Calculated properties

crystal & symmetry & method & density ρ [g cm⁻³] & energy relative to the most stable decomposition products [meV/atom] & cohesive energy E$_{c}$ [eV atom⁻¹] & DOS at the Fermi level [per eV per atom] \\
\hline
Zr$_{2}$NH & P3m1 & DFT-r2SCAN & 6.54 & -49 & 5.92 & 0.20 \\